Computed values

the aqueous cleavage of the Hf-O bond of Hf(OH)3-OTi(OH)3 (a cluster model of doped or mixed HfO2) by OH⁻, 3 further explicit waters, etchant at 1 mol/L, hydrolysis | ωB97M-V/SMD//B3LYP-D4 (remark: this method missed its lab check; the metal has fewer neighbors than in many solids, so may react far more easily than its film; the metal may hold too few waters; ωB97M-V's barriers on metals are below measured ones; forms with a further bridge, which can be much lower, were left out) | ΔG‡ at 25 °C (maximum rise in G from the reactants or any prior minimum) 69.5 kJ/mol | log10 of the Eyring rate constant per bond (s⁻¹) at 25 °C and 1 M etchant 0.6
Si–O bond cleavage in the silicon oxynitride cluster model Si(OSiH₃)₂(NH₂)-OSiH₃ by HF in aqueous solution, 3 further explicit waters, etchant at 1 mol/L, associative path | LC-ωPBE-D3(BJ)/SMD//B3LYP-D4 (remark: this method missed its lab check; probably overstates the barrier, as another protonated group would leave first) | ΔG‡ at 25 °C (maximum rise in G from the reactants or any prior minimum) 41.3 kJ/mol | log10 of the Eyring rate constant per bond (s⁻¹) at 25 °C and 1 M etchant 5.6